DFT results

Formula, Space group, System, Theory, Remark, Result
Ca2Mg2CuP3, P6_3/mmc, "Ca_Mg× defect, relative to the pure elements, supercell of 48 atoms", LDA, doubtful: it includes the strain energy of another functional's geometry, formation energy E_f -0.21 eV
Co2Ga3, P-3m1, -, TM, -, DOS near EF (about ±0.4 eV) 0.779 states/eV per atom
MgYAl, P-62m, "(10-10) surface, 6.3 Å film", r2SCAN+SOC, -, E_vac − EF 2.98 eV
RhAsTe (001), P2_13, film thickness 12.3 Å, HSEsol, -, electron affinity (EA) 4.64 eV
Nb2Cu3Al (10-10), P6_3/mmc, film thickness 12.8 Å, r²SCAN, doubtful, spin polarization P close to the Fermi level -35.59 %
Sc4ZrRh5, P4/mmm, "Hf substituting for Zr, 1 in 4", r²SCAN, -, DOS near EF (about ±0.4 eV) 0.536 states/eV per atom
Pt5Se8Te2, P-1, -, BEEF-vdW, -, DOS near EF (about ±0.4 eV) 0.237 states/eV per atom
Ir8Rh, -, "(100)-oriented slab, ~8 Å thick ({110} of the parent cubic lattice), outermost Ir replaced by Au", vdW-DF-cx, -, E_vac − EF 5.37 eV